HISS run on C on Si's site near the interface of nitrided SiO2 on 4H-SiC(11-20), 3.7 Å into the 4H-SiC from interface 2, at a site bonded to 4 C, Fermi level at the VBM of 4H-SiC, against graphite and Si (remark: one site in one model; not checked against measurements) finished: E_form(q = +1) = 4.20 eV, E_form(q = 0) = 4.43 eV, E_form(q = -1) = 8.08 eV, E_form(q = -2) = 11.96 eV
PBEsol on r2SCAN+rVV10 geometries run on short-circuited IrO2(100)/HfO2(001)/IrO2(100) capacitor with a polar Pca2_1 film and O-terminated electrodes, 8 cation planes thick, rutile IrO2 strained to fit the film, abrupt single-domain model, polarization counted from cubic fluorite (remark: not checked against measurements; the electrode is strained by up to 5.1%; the film became distorted at an interface) finished: out-of-plane internal field E_int in the film (positive if parallel to the polarization) = -10.1 MV/cm
B2GP-PLYP-D3(BJ)//ωB97X-D3(BJ) run on the gas-phase dissociation ZrCl(OEt) → Zr(OEt) + Cl (remark: not checked against measurements; a ground state's spin is unsure; spin-contaminated) finished: bond dissociation energy D_0 = 5.19 eV
HSE06 on r2SCAN geometries run on amorphous InGaZnO4 (cooled at 270 K/ps), O atom (bonded to 1 In, 1 Ga and 1 Zn; 3.28 Å from the defect) at an O vacancy holding one H (charge +1; as H on metal; the missing O was bonded to 1 In, 1 Ga and 2 Zn; nearest metals Zn at 1.6 Å, In at 2.2 Å, Zn at 2.6 Å, Ga at 3.1 Å and In at 3.4 Å) (remark: such values missed their lab check; a learned potential made the glass; includes a lasting rearrangement of the glass) finished: nuclear quadrupole coupling constant C_Q of ¹⁷O = 6.13 MHz
r2SCAN + transition-state theory run on a-In-Ga-Zn-O (In:Ga:Zn = 3:1:1) containing an H_i defect, mean value over samples (remark: a learned potential made the glass; the activation energy is too high, to judge by measurements) finished: Arrhenius E_a of defect diffusivity D, charge +1, 100–400 °C = 1.28 eV
RPBE on rescaled PBEsol geometries run on Pt [Fm-3m, #225], freestanding 2.94-nm-thick (111)-oriented thin film, 13 monolayers finished: density of states at the Fermi level = 2.31 states/(eV atom)
scalar-relativistic r2SCAN run on isolated Mn⁰–Sb⁰ atom pair, lowest electronic state found, unrestricted calculation (remark: spin-contaminated, so the true ground state's may differ) finished: twice the total spin projection (2S_z) at 0.3 Å = 0.00, twice the total spin projection (2S_z) at 0.35 Å = 0.00, twice the total spin projection (2S_z) at 0.4 Å = 2, twice the total spin projection (2S_z) at 1.8 Å = 4, twice the total spin projection (2S_z) at 2 Å = 4, twice the total spin projection (2S_z) at 2.2 Å = 4
r2SCAN+rVV10//rev-vdW-DF2 run on MeCp-precovered Ir(111) (1.2 ligands/nm²) with adsorbed O3, cell cross-section 1.61 nm^2 (remark: the same calculation in rev-vdW-DF2 missed its lab check on clean surfaces; an adsorbed state may be short-lived; it may split as it lands) finished: adsorbate binding energy (negative = attractive) = -3.30 eV